vitreous SiO<sub>2</sub>, reaction Si-O + CH3OH → Si-OCH3 + H-O of one molecule with one Si-O bond, at one typical 1.63 Å bond of the attacked SiO4 unit, leaving O shared by 2 Si with a bond angle of 126°, molecule adjacent prior to reaction
functional: r2SCAN+rVV10
remark: a learned potential made the glass
separation between the Si under attack and the departing O: 1.64 Å
Si···O separation of the attacked centre and the guest molecule's O: 2.67 Å
distance between the O of the molecule and the transferred H: 0.97 Å
internuclear distance r from the migrating H to the leaving-group O: 2.38 Å